Simulation summary

| Formula | Symmetry | System | Functional | Near-Fermi-level density of states (DOS, window half-width ≈ 0.4 eV) [states/eV per atom] |
|---|---|---|---|---|
| MoN5Ta2W2 | P3m1 | neutral vacancy on the N sublattice (V_N) (site 4 of 5), 40 atoms/cell | DFT-PBEsol | 0.384 |